orthorhombic In2Ca8SiN4 (#72) by r2SCAN => ΔE(VB1–VB2) 0.02 eV
Bi6MgO4(AsO4)4 (P-1) by r2SCAN => dE_g/dP 49.6 meV/GPa, calculated dE_g/d ln V -2.66 eV, calculated direct band gap deformation potential ∂Eg,dir/∂ln V -1.85 eV, bulk modulus of elasticity 53.6 GPa
rhombohedral Ga2Mn2Cr3 (#166) by r2SCAN (remark: metallic, and in good metals electrons carry most of the heat) => K/G 1.77, longitudinal acoustic velocity 4.87 km s⁻¹, shear sound velocity 2.77 km s⁻¹, average elastic wave velocity vm 3.08 km s⁻¹, Debye temperature 379 K, minimum lattice thermal conductivity 0.99 W/m-K
orthorhombic Zn7Co5Sc (#44) by r2SCAN => net magnetic moment μ 0.6 μB/atom